Simulation summary

| Compound | Space group | Case | Functional | Remark | Result |
|---|---|---|---|---|---|
| Cu2HfSe3 | C2/m | - | DFT (PBEsol) | - | incompressibility 56 GPa |
| TiAlIr2Co8 | P-4m2 | - | DFT-LDA | - | magnetic moment per atom 1.07 μB per atom |
| Sc5PBi4 | Immm | - | GAM | doubtful: it includes the strain energy of another functional's geometry | formation energy from the elements -0.23 eV per atom |
| Hf3ZrS2Se6 | Pm | - | rVV10 | - | incompressibility 36 GPa |
| TaNbCrRu | P4mm | - | DFT (PBEsol) | - | elastic Debye temperature θ_D 383.6 K |
| Nb4GaC2P(11-20) surface | P-6m2 | 4.8 Å thin film | PET-OMAD-S (machine-learned potential) | - | specific surface energy 2.53 J/m^2 |
| LaSc3Co4Ge2Si2 | I4mm | - | DFT (PBEsol) | - | volume per atom 16.2 Å³ per atom |
| alpha2-trititanium aluminide | - | In on the Ti site (In_Ti), site fraction 1/18 | DFT (PBEsol) | - | calculated E_LUMO − E_HOMO 0.000 eV |
| NiAu(001) surface | P4/nmm | 6.9 Å thin film | optPBE-vdW | doubtful: it includes the strain energy of another functional's geometry | specific surface energy 0.90 J/m^2 |
| Mg2InSbN4 | Pmn21 | As on the Sb site (As_Sb), site fraction 1/4 | MS1 | doubtful: it includes the strain energy of another functional's geometry | substitution energy E_sub -0.54 eV |
| Cd5S2Se3 | C2 | (100) surface, 9.5 Å film | DFT (PBEsol) | - | valence band maximum below the vacuum level 5.66 eV |
| HfCrFeAl(110) surface | F-43m | 6.5 Å thin film | DFT (PBEsol) | - | maximum local spin moment 2.920 μ_B |
| Ca2AlNbO6 | P21/c | neutral Nb vacancy, 40-atom cell, from the pure elements | MACE-MPA-0+D3(BJ) (machine-learned potential) | - | formation energy 16.07 eV |
| Sr2OTe | P4/nmm | neutral interstitial O (O_i), 32-atom host supercell, chemical potentials taken from the elemental phases | DFT (PBEsol) | - | formation energy -1.14 eV |
| 1T-VSe2 | P-3m1 | Bi substituting for Se, 1 in 18 | PBEsol+DMFT | doubtful: the cells may differ in a second way, such as a distortion that only some of them made, so their differences needn't come from the stated change | largest paramagnetic-state d-shell local moment at long times 0.974 μ_B; largest instantaneous d-shell moment m_inst 2.045 μ_B |
| ZrPd7As2 | I4/mmm | Ta on the Zr site (Ta_Zr), site fraction 1/5 | DFT (r2SCAN) | - | N(E) within ~0.4 eV of E_F 0.440 states/eV per atom |